Calculated properties

Calculations on initially bare NiSi(010), in the setting Pnma, whose b is the shortest axis, after adsorbing 7.1 O per nm² (1.13 nm² cell) with r²SCAN+rVV10 (remark: a rebuilt layer, which a real surface needn't reach; from a provisional projection; the starting surface has a lower form) yield an average ICOHP of the O-Si bonds for added O coordinated to 2 Si of -8.16 eV and an average O–Si ICOBI of added O atoms coordinated to 2 Si of 0.73.
Calculations on H-passivated 4H-SiC(000-1), one H on each outermost C, after 1.0 O per nm² have been taken up (0.98 nm² slab cell) with r²SCAN+rVV10 (remark: a rebuilt layer, which a real surface needn't reach; from a provisional projection; on the hexagonally stacked one of this polytype's two terraces) yield an average ICOHP of the O-Si bonds for added O coordinated to 3 Si of -5.78 eV and an average O–Si ICOBI of added O atoms coordinated to 3 Si of 0.55.